Computed values

| Crystal | Case | Theory | Remark | Result |
|---|---|---|---|---|
| initially bare NiSi(010), in the setting Pnma, whose b is the shortest axis, after adsorbing 3.5 S per nm² | reaction S(g) → S(surface), 1.13 nm² cell | r2SCAN+rVV10 | not checked against measurements; a rebuilt layer, which a real surface needn't reach; the starting surface has a lower form | mean energy of reaction for building up this coverage from zero -5.27 eV |
| Ge(100)-(2×1) passivated with one H per dimer atom, in which 0.8 H/nm² have been swapped for F | reaction H(surface) + 1/2 F2(g) → F(surface) + 1/2 H2(g), 1.28 nm² surface cell | rev-vdW-DF2//r2SCAN+rVV10 | r2SCAN+rVV10 missed its lab check on metals | mean energy of reaction for building up this coverage from zero -3.09 eV |
| tetragonal SrTiO3(001) in a reconstructed, hydroxylated SrO-terminated form with OH shared between two Sr and lattice OH, after adsorption of 5.0 HCl nm⁻² | reaction HCl(g) → HCl(surface, split or whole), 1.21 nm² surface cell | rev-vdW-DF2//r2SCAN+rVV10 | not checked against measurements; a rebuilt layer, which a real surface needn't reach | mean energy of reaction for building up this coverage from zero -1.62 eV; incremental reaction energy, averaged from 3.3 per nm² up to this coverage -1.36 eV |
| Ir(111) + 0.25 ML O (fcc hollow, 2×2) + 15.7 F/nm² | reaction F(g) → F(surface), 1.02 nm² surface cell | rev-vdW-DF2//r2SCAN+rVV10 | r2SCAN+rVV10 missed its lab check; a rebuilt layer, which a real surface needn't reach | mean energy of reaction for building up this coverage from zero -3.19 eV |
| N adsorbed on clean Nb(110), coverage 1.1 nm⁻² | reaction 1/2 N2(g) → N(surface), 0.92 nm² surface cell | rev-vdW-DF2//r2SCAN+rVV10 | r2SCAN+rVV10 missed its lab check | mean energy of reaction for building up this coverage from zero -2.87 eV |
| clean p(2×2)-reconstructed Si(100) surface with asymmetric (buckled) dimers after uptake of 8.5 I atoms/nm² | reaction 1/2 I2(g) → I(surface), 1.18 nm² surface cell | r2SCAN+rVV10 | this method missed its lab check on metals; a rebuilt layer, which a real surface needn't reach | mean energy of reaction for building up this coverage from zero -1.46 eV; incremental reaction energy, averaged from 6.8 per nm² up to this coverage 0.41 eV |
| H-covered GaN(10-10) at a coverage of 18.3 H atoms/nm², starting from the clean surface | reaction H(g) → H(surface), 0.99 nm² surface cell | rev-vdW-DF2//r2SCAN+rVV10 | not checked against measurements; a rebuilt layer, which a real surface needn't reach | mean energy of reaction for building up this coverage from zero -2.94 eV |
| initially clean α-Al2O3(1-102) surface with 0.8 O atoms per nm² each replaced by 2 F | reaction O(surface) + 2 HF(g) → 2 F(surface) + H2O(g), 1.22 nm² surface cell | rev-vdW-DF2//r2SCAN+rVV10 | not checked against measurements | mean energy of reaction for building up this coverage from zero -1.98 eV |
| S adsorbed on clean Cu(100), coverage 15.8 nm⁻² | reaction H2S(g) → S(surface) + H2(g), 1.01 nm² surface cell | r2SCAN+rVV10 | this method missed its lab check; a rebuilt layer, which a real surface needn't reach | mean energy of reaction for building up this coverage from zero -0.91 eV |
| pristine rutile TiO2(110) after adsorption of 5.2 HBr/nm² | reaction HBr(g) → HBr(surface, split or whole), 1.15 nm² surface cell | r2SCAN+rVV10 | not checked against measurements; a rebuilt layer, which a real surface needn't reach; sensitive to the slab's thickness | mean energy of reaction for building up this coverage from zero -1.16 eV; incremental reaction energy, averaged from 3.5 per nm² up to this coverage -0.74 eV |
| F-covered 4H-SiC(11-20) (bare starting surface, 7.5 F nm⁻²) | reaction 1/2 F2(g) → F(surface), 1.07 nm² surface cell | HSE06//r2SCAN+rVV10 | r2SCAN+rVV10 missed its lab check on metals | mean energy of reaction for building up this coverage from zero -4.50 eV; incremental reaction energy, averaged from 3.7 per nm² up to this coverage -4.49 eV |
| S adsorbed on clean Al(100), coverage 3.1 nm⁻² | reaction H2S(g) → S(surface) + H2(g), 1.27 nm² surface cell | rev-vdW-DF2//r2SCAN+rVV10 | r2SCAN+rVV10 missed its lab check; a rebuilt layer, which a real surface needn't reach | mean energy of reaction for building up this coverage from zero -1.86 eV |
| I adsorbed on clean W(110), coverage 3.5 nm⁻² | reaction 1/2 I2(g) → I(surface), 0.85 nm² surface cell | RPBE//r2SCAN+rVV10 | r2SCAN+rVV10 missed its lab check | mean energy of reaction for building up this coverage from zero -1.93 eV; incremental reaction energy, averaged from 1.2 per nm² up to this coverage -1.91 eV |
| F adsorbed on clean Ag(111), coverage 4.6 nm⁻² | reaction 1/2 F2(g) → F(surface), 0.86 nm² surface cell | RPBE//r2SCAN+rVV10 | r2SCAN+rVV10 missed its lab check | mean energy of reaction for building up this coverage from zero -2.21 eV; incremental reaction energy, averaged from 3.5 per nm² up to this coverage -2.15 eV |
| Cl/diamond(100), coverage 4.0 Cl nm⁻², adsorbed on the clean 2×1 reconstruction with symmetric dimers | reaction Cl(g) → Cl(surface), 1.01 nm² surface cell | rev-vdW-DF2//r2SCAN+rVV10 | r2SCAN+rVV10 missed its lab check on metals; r2SCAN+rVV10's magnetism here may be an artefact | mean energy of reaction for building up this coverage from zero -3.55 eV |
| Cl-terminated Si0.5Ge0.5(100)-(2×1) (one Cl per dimer atom) after adsorption of 6.5 O atoms/nm² | reaction 1/2 O2(g) → O(surface), 1.23 nm² surface cell | rev-vdW-DF2//r2SCAN+rVV10 | r2SCAN+rVV10 missed its lab check on metals; a rebuilt layer, which a real surface needn't reach; one random arrangement of the alloy | incremental reaction energy, averaged from 3.3 per nm² up to this coverage -4.34 eV |
| rearranged form of amorphous SiO2 with free OH, after adsorbing 0.7 HF per nm² | reaction HF(g) → HF(surface, split or whole), 1.45 nm² cell | HSE06//r2SCAN+rVV10 | not checked against measurements; a rebuilt layer, which a real surface needn't reach; its edge-sharing tetrahedra may be unusually reactive; one patch of a glass that a learned potential made | mean energy of reaction for building up this coverage from zero -2.54 eV |
| initially bare Cu2O(111) surface at HBr coverage of 4.8 nm⁻² | reaction HBr(g) → HBr(surface, split or whole), 1.24 nm² surface cell | r2SCAN+rVV10 | not checked against measurements; a rebuilt layer, which a real surface needn't reach | mean energy of reaction for building up this coverage from zero -2.01 eV; incremental reaction energy, averaged from 2.4 per nm² up to this coverage -1.71 eV |
| I adsorbed on clean Rh(100), coverage 13.9 nm⁻² | reaction 1/2 I2(g) → I(surface), 1.15 nm² surface cell | RPBE//r2SCAN+rVV10 | r2SCAN+rVV10 missed its lab check; a rebuilt layer, which a real surface needn't reach; r2SCAN+rVV10's magnetism here may be an artefact | mean energy of reaction for building up this coverage from zero -0.65 eV; incremental reaction energy, averaged from 10.5 per nm² up to this coverage 0.24 eV |
| β-Si3N4(10-10) with 4.5 NH2 and 4.5 NH per nm², after adsorbing 3.0 HF per nm² | reaction HF(g) → HF(surface, split or whole), 1.32 nm² surface cell | HSE06//r2SCAN+rVV10 | not checked against measurements | mean energy of reaction for building up this coverage from zero -1.36 eV; incremental reaction energy, averaged from 1.5 per nm² up to this coverage -1.32 eV |
| previously adsorbate-free (001) face of monoclinic-phase WO3 in which 1.8 oxygen atoms per nm² have been exchanged for sulfur | reaction O(surface) + 1/2 S2(g) → S(surface) + 1/2 O2(g), 1.08 nm² surface cell | HSE06//r2SCAN+rVV10 | not checked against measurements | mean energy of reaction for building up this coverage from zero 1.80 eV |
| initially bare GaAs(110), after adsorbing 6.7 HCl per nm² | reaction HCl(g) → HCl(surface, split or whole), 1.35 nm² cell | RPBE//r2SCAN+rVV10 | r2SCAN+rVV10 missed its lab check on metals; a rebuilt layer, which a real surface needn't reach | mean energy of reaction for building up this coverage from zero -0.53 eV; incremental reaction energy, averaged from 4.4 per nm² up to this coverage 0.03 eV |
| hydroxylated monoclinic ZrO2(001), with 7.5 bridging OH per nm², after replacing 3.7 OH per nm² by Cl | reaction OH(surface) + HCl(g) → Cl(surface) + H2O(g), 1.07 nm² cell | rev-vdW-DF2//r2SCAN+rVV10 | not checked against measurements | mean energy of reaction for building up this coverage from zero -0.01 eV; incremental reaction energy, averaged from 1.9 per nm² up to this coverage -0.02 eV |
| CoSi2(111) (Si/Co/Si trilayer termination) + 16.4 N/nm² (adsorbed on the bare surface) | reaction 1/2 N2(g) → N(surface), 1.10 nm² surface cell | r2SCAN+rVV10 | not checked against measurements; a rebuilt layer, which a real surface needn't reach; r2SCAN+rVV10's magnetism here may be an artefact | mean energy of reaction for building up this coverage from zero -1.39 eV; incremental reaction energy, averaged from 12.8 per nm² up to this coverage -1.19 eV |